When rhombohedral Rb$_3$USb$_3$Se$_8$ (#166) is calculated with r²SCAN+rVV10, the electron density of states mass is 16 m_e, the effective density of conduction states at 300 K is 1.6e+21 per cm³, the distance to the next conduction band of its spin is 0.03 eV, the hole mass is 3.0 m_e, the hole density of states mass is 3.6 m_e and the effective density of valence states at 300 K is 1.7e+20 per cm³. When orthorhombic LuAlO$_3$ is calculated with DFT (r2SCAN), the electron density of states mass is 0.73 m_e, the effective density of conduction states at 300 K is 1.6e+19 per cm³, the distance to the next conduction band is 0.18 eV, the hole mass is 3.4 m_e, the hole density of states mass is 4.1 m_e and the effective density of valence states at 300 K is 2.1e+20 per cm³. When FeMoF5 (C2/c) is calculated with r²SCAN+U, the electron density of states mass is 0.72 m_e, the effective density of conduction states at 300 K is 1.5e+19 per cm³, the distance to the next conduction band of its spin is 0.49 eV, the distance to the conduction bottom of the other spin is 0.26 eV, the hole mass is 13 m_e and the hole density of states mass is 11 m_e. We ran r²SCAN+rVV10 on monoclinic C$_{11}$H$_{14}$O$_2$S (#4) and found that its electron density of states mass is 1.8 m_e, its effective density of conduction states at 300 K is 5.9e+19 per cm³, its distance to the next conduction band is 0.32 eV, its hole density of states mass is 16 m_e, its effective density of valence states at 300 K is 1.7e+21 per cm³ and its distance to the next valence band is 0.00 eV. When trigonal Cs$_2$KSb$_2$Cl$_9$ (#164) is calculated with r²SCAN+rVV10, the electron density of states mass is 2.4 m_e, the effective density of conduction states at 300 K is 9.4e+19 per cm³, the distance to the next conduction band is 0.00 eV, the hole mass is 1.0 m_e, the hole density of states mass is 1.4 m_e and the effective density of valence states at 300 K is 3.9e+19 per cm³. When hexagonal Rb$_3$K$_3$Te$_2$S$_4$ (#189) is calculated with r²SCAN+rVV10, the electron density of states mass is 2.7 m_e, the effective density of conduction states at 300 K is 1.1e+20 per cm³, the distance to the next conduction band is 0.71 eV, the hole mass is 1.6 m_e, the hole density of states mass is 4.0 m_e and the effective density of valence states at 300 K is 2e+20 per cm³. When LaNdCu2O2S2 (P4mm) is calculated with DFT (r2SCAN), the electron density of states mass is 1.1 m_e, the effective density of conduction states at 300 K is 2.7e+19 per cm³, the distance to the next conduction band is 0.01 eV, the hole mass is 1.2 m_e, the hole density of states mass is 2.6 m_e and the effective density of valence states at 300 K is 1.1e+20 per cm³. We ran r²SCAN+rVV10 on Tl4Sb2S5 (Cm) and found that its electron density of states mass is 0.72 m_e, its effective density of conduction states at 300 K is 1.5e+19 per cm³, its distance to the next conduction band is 0.59 eV, its hole mass is 0.80 m_e, its hole density of states mass is 1.2 m_e and its effective density of valence states at 300 K is 3.4e+19 per cm³.